copper (Cu) in No. 225, arsenic atoms randomly occupying copper lattice sites, 2.9 defects per 100 lattice sites by r²SCAN on PBEsol geometries → approximate relative contribution of copper to the PDOS at EF 97 %, approximate relative contribution of arsenic to the PDOS at EF 3 %
tungsten (W) in No. 229, chromium atoms randomly occupying tungsten lattice sites, 6.0 defects per 100 lattice sites by r²SCAN on PBEsol geometries → approximate relative contribution of tungsten to the PDOS at EF 88 %, approximate relative contribution of chromium to the PDOS at EF 12 %
iridium (Ir) in No. 225, fluorine atoms randomly occupying iridium lattice sites, 12.0 defects per 100 lattice sites by r²SCAN on PBEsol geometries (remark: the lattice partly rebuilt itself on relaxing) → approximate relative contribution of iridium to the PDOS at EF 98 %, approximate relative contribution of fluorine to the PDOS at EF 2 %
nickel monosilicide (NiSi) in No. 62, copper atoms randomly occupying nickel lattice sites, 6.2 defects per 100 lattice sites, i.e. 12% of the Ni sublattice by r²SCAN on PBEsol geometries → approximate relative contribution of nickel to the PDOS at EF 73 %, approximate relative contribution of silicon to the PDOS at EF 21 %, approximate relative contribution of copper to the PDOS at EF 6 %